First-principles data

Formula	Symmetry	Case	Method	Remark	Highest optical phonon frequency at Γ [cm^-1]
FePt₂Ni	P4/mmm, No. 123	-	r2SCAN meta-GGA	without LO-TO splitting	230
CsZnBiF6	P312	-1.5% biaxial strain in the (10-10) plane	r²SCAN+D4	without LO-TO splitting	439